Computed values

gaseous ZrCl3(NiPr2)⁻, doublet, anion of: trichloro(diisopropylamido)zirconium
functional: ωB97X-D3(BJ)
θ_max(Cl–Zr–N): 126 °